First-principles data

Compound	Space group	System	Method	Computed Eg [eV]
Cu2CrS4	I-42m	-	DFT-HSE06	1.15
zircon-type EuCrO₄	-	(110) surface plane, t_film = 5.2 Å	HISS	0.46